Computed values

Within PBEsol ΔSCF on r2SCAN+rVV10 geometries, an F atom (bonded to W, and to Ga of the surface; F-W 2.17 Å, F-surface Ga 1.92 Å) of intact adsorbed WF6 on bare, unpassivated (10-10) GaN (θ = 1.01 nm⁻²) (remark: its lab check passed, but had no case like this; partly dissociated, with a bond stretched by over 18%) is found to have a F 1s BE (vs. E_vac of the adsorbate-free surface, one-point calibration to experiment) of 690.01 eV.
Within HSE06 ΔSCF on r2SCAN+rVV10 geometries, an O atom (in a molecule with no bond to the surface; bonded to C and Si; accepting 2 H bonds from O) of intact adsorbed SiMe3(OMe) on hydroxyl-covered (0001) face of alpha-Al2O3 bearing 15.3 bridged OH groups per square nanometre (θ = 0.73 nm⁻²) (remark: its lab check passed, but had no case like this) is found to have an O 1s BE (vs. E_vac of the adsorbate-free surface, one-point calibration to experiment) of 536.96 eV and an EB(O 1s) − EB(substrate O 1s) of 2.81 eV.
Within PBEsol on r2SCAN geometries, Zn on Ti's site at the I2 stacking fault on (0001) in Ti [P63/mmc] (remark: not checked against measurements) is found to have a segregation energy at the site closest to the fault plane (negative = bound) of -0.173 eV.
A C atom (bonded to 3 H and Si; one of 3 alike) of intact adsorbed SiMe3Cl on bare zinc-blende ZnS(110) (θ = 0.82 nm⁻²) was studied in r2SCAN ΔSCF on r2SCAN+rVV10 geometries (remark: its lab check passed, but had no case like this), where its C 1s BE (vs. E_vac of the adsorbate-free surface, one-point calibration to experiment) equals 290.11 eV.
An O atom (neighbours In at 2.05 Å (which has 6 O), In at 2.12 Å (6 O), In at 2.17 Å (6 O), In at 2.65 Å (5 O); 2.75 Å from the defect) at an O vacancy (charge 0; the missing O was bonded to 2 In and 1 Ga; nearest metals In at 1.6 Å, Ga at 1.7 Å, In at 2.6 Å, In at 3.3 Å and In at 3.6 Å) in amorphous InGaO_x (In/Ga = 2/1) was studied in r2SCAN ΔSCF (remark: not checked against measurements; a learned potential made the glass), where its EB(O 1s) − ⟨EB(O 1s, defect-free film)⟩ equals -0.23 eV.
Within r²SCAN, vanadium substituting for La in hexagonal lanthanum oxide (total spin moment of 3 μB in the -1 charge state and 4 μB in the -2 charge state, with a metastable structure in the -1 charge state) (remark: it has rearranged away from the named sites; the host also self-traps holes; from an extrapolated curve; such barriers missed their lab check, and real ones can be far lower) is found to have a classical hole capture barrier at charge -2 from the configuration coordinate diagram of 2.03 eV and a Marcus barrier height for hole trapping at the defect with charge -2 of 2.12 eV.
The complex formed by S substituting for N and an Al vacancy in wurtzite aluminum nitride (charge -1, spin 1/2, about C1 symmetry, nucleus: Al with 3 N at 1.86 to 1.88 Å and 1 S at 2.23 Å, 5.16 Å from the atom with the most spin) was studied in PBEsol on HSE06 geometries (remark: rough, as it's sensitive to the k-mesh; the isotropic part lacks core polarization), where its ²⁷Al isotropic hyperfine coupling constant equals 3.56 MHz and its ²⁷Al dipolar hyperfine coupling b (A∥ = a_iso + 2b) equals 1.93 MHz.
Within r2SCAN+rVV10, Zn-substituted polar orthorhombic Hf0.5Zr0.5O2 with Zn on 3.12% of cation sites and 1.56% of the O sites vacant to compensate it ((001)-oriented film at +2% epitaxial strain, biaxial, one Zr16Hf15ZnO63 special quasirandom structure, uniform switching in which polar layers become spacers and vice versa) is found to have an anion switching displacement relative to the cations (mean) of 0.498 angstrom and an effective charge of an anion over its travel of -1.88 e.
Ag substituting for Al in zinc-blende aluminum antimonide was studied in r2SCAN+rVV10 with HSE06 band edges (remark: spin-orbit coupling matters here, and is left out; less sure for a partly filled d or f shell; a charge may not be stable), where its (0/−) level relative to the valence band maximum equals 0.52 eV, its (0/−) level's depth below the conduction band minimum equals 1.23 eV, its (−/2−) level relative to the valence band maximum equals 0.67 eV and its (−/2−) level's depth below the conduction band minimum equals 1.08 eV.
gaseous PbBr (name: lead monobromide) was studied in binary-encounter-Bethe (BEB) theory on G0W0 levels//ωB97X-D3(BJ) (remark: this method missed its lab check; too low, as an outer core shell is left out), where its maximum total electron-impact ionization cross section equals 9.91 Å².
A Rh interstitial in beta-silicon nitride [P63/m, #176] (charge 0, spin 1/2, about C1 symmetry, nucleus: Rh with 4 N at 2.38 to 2.58 Å and 2 Si at 2.52 to 2.72 Å, part of the defect and with the most spin) was studied in DD-PBE0 on HSE06 geometries (remark: transition-metal guests' couplings missed their lab check; the orbital term is left out, and may be large), where its ¹⁰³Rh isotropic hyperfine parameter a equals 87.1 MHz and its anisotropic ¹⁰³Rh hyperfine constant b (A∥ = a + 2b) equals -21.5 MHz.
the reaction Ir(CH2CHCHCH2)(Cp)* → Ir(CH2CHCHCH2)* + (Cp)* on Ir(111) precovered with 5.6 NH per nm² (1.61 nm² cell) was studied in harmonic transition-state theory on r2SCAN+rVV10//rev-vdW-DF2 (remark: the same calculation in rev-vdW-DF2 missed its lab check on clean surfaces' barriers; the layer has a lower arrangement that the search missed; counts from the reactant's rearranged layer; the top may be too high, as its layer is in a higher form than the reactant's; the search may have missed a lower arrangement of the layer; DFT didn't follow the whole path; may be too fast, as any rise to the separated fragments isn't counted), where its log10 of the reactive uptake coefficient at 300 °C, excluding site blocking by the layer equals -16.5.